the gas-phase Br/N(CH3)2 exchange between NbBr5 and Al(N(CH3)2)3 yielding Nb(N(CH3)2)Br4 and Al(N(CH3)2)2Br was studied in ωB97M-V//ωB97X-D3(BJ) (remark: not checked against measurements), where its enthalpy of reaction at 298 K equals -95.2 kJ/mol, its ΔrG(100 °C, 1 bar) equals -106.6 kJ/mol, its ΔrG(200 °C, 1 bar) equals -109.4 kJ/mol, its ΔrG(300 °C, 1 bar) equals -112.2 kJ/mol and its ΔrG(400 °C, 1 bar) equals -115.0 kJ/mol. Within r²SCAN-D4//ωB97X-D3(BJ), the vapor-phase ligand metathesis of RhCl3 with BBr3 giving RhBrCl2 and BBr2Cl (remark: not checked against measurements; a ground state's spin is unsure) is found to have an enthalpy of reaction at 298 K of -35.0 kJ/mol. the silyl-transfer reaction Al(CH3)2Cl + Si2Cl6 → Al(SiCl3)(CH3)Cl + SiCl3CH3 in the gas phase was studied in PBE0-D3(BJ)//ωB97X-D3(BJ) (remark: not checked against measurements), where its enthalpy of reaction at 298 K equals -23.2 kJ/mol. Within CCSD(T)//ωB97X-D3(BJ), the vapor-phase ligand metathesis of MoO2Cl2 with GeH4 giving MoH(O)2Cl and GeH3Cl (remark: not checked against measurements) is found to have an enthalpy of reaction at 298 K of 65.5 kJ/mol. the gas-phase oxidative addition TaHCp2 + HI → TaH2Cp2I was studied in r²SCAN-D4//ωB97X-D3(BJ) (remark: the same calculation in ωB97M-V missed its lab check on transition metals' reaction enthalpies; strong spin-orbit coupling is left out), where its enthalpy of reaction at 298 K equals -210.4 kJ/mol. the gas-phase protolysis TaH2(NH2)Cp2 + NH3 → TaH(NH2)2Cp2 + H2 was studied in PW6B95-D3(BJ)//ωB97X-D3(BJ) (remark: the same calculation in ωB97M-V missed its lab check on transition metals' reaction enthalpies), where its enthalpy of reaction at 298 K equals 14.4 kJ/mol. Within r²SCAN-D4//ωB97X-D3(BJ), the gas-phase conversion of WCl5 to W(PH2)Cl4 via protonolysis by PH3 with release of HCl (remark: the same calculation in ωB97M-V missed its lab check on transition metals' reaction enthalpies; strong spin-orbit coupling is left out) is found to have an enthalpy of reaction at 298 K of 31.4 kJ/mol. the gas-phase protolysis Rh(EtCp)(chd) + CH3OH → Rh(CH3O)(chd) + EtCpH (EtCpH: 1-ethylcyclopentadiene, chd: 1,3-cyclohexadiene) was studied in PBE0-D3(BJ)//ωB97X-D3(BJ) (remark: the same calculation in ωB97M-V missed its lab check on transition metals' reaction enthalpies), where its enthalpy of reaction at 298 K equals 174.4 kJ/mol. the gas-phase metathesis SiH(CH3)2(N(CH3)2) + SiH4 → SiH2(CH3)(N(CH3)2) + SiH3CH3 was studied in r²SCAN-D4//ωB97X-D3(BJ) (remark: not checked against measurements), where its enthalpy of reaction at 298 K equals 6.7 kJ/mol. the gas-phase protolysis Ti(CH3)2Cp2 + CH3OH → Ti(CH3O)(CH3)2Cp + CpH was studied in r²SCAN-D4//ωB97X-D3(BJ) (remark: the same calculation in ωB97M-V missed its lab check on transition metals' reaction enthalpies), where its enthalpy of reaction at 298 K equals -18.3 kJ/mol. the gas-phase protolysis Ta((CH3)3CN)(N(CH3)2)3 + (CH3)2NNH2 → Ta(CH3N(CH3)NH)((CH3)3CN)(N(CH3)2)2 + HN(CH3)2 was studied in PW6B95-D3(BJ)//ωB97X-D3(BJ) (remark: the same calculation in ωB97M-V missed its lab check on transition metals' reaction enthalpies), where its enthalpy of reaction at 298 K equals -36.6 kJ/mol. Within ωB97M-V//ωB97X-D3(BJ), the gas-phase conversion of SiBr4 to SiBr3OC(CH3)(O) via protonolysis by CH3C(O)OH with release of HBr is found to have an enthalpy of reaction at 298 K of -8.1 kJ/mol, a ΔrG(100 °C, 1 bar) of -3.7 kJ/mol, a ΔrG(200 °C, 1 bar) of -2.2 kJ/mol, a ΔrG(300 °C, 1 bar) of -0.8 kJ/mol and a ΔrG(400 °C, 1 bar) of 0.5 kJ/mol. the gas-phase conversion of YCl3 to YCl2I via protonolysis by HI with release of HCl was studied in CCSD(T)//ωB97X-D3(BJ) (remark: the same calculation in ωB97M-V missed its lab check on transition metals' reaction enthalpies), where its enthalpy of reaction at 298 K equals 5.7 kJ/mol. the vapor-phase ligand metathesis of Ti(CH3)Cl3 with SiH2Cl2 giving TiHCl3 and SiHCl2CH3 was studied in r²SCAN-D4//ωB97X-D3(BJ) (remark: not checked against measurements), where its enthalpy of reaction at 298 K equals 6.4 kJ/mol.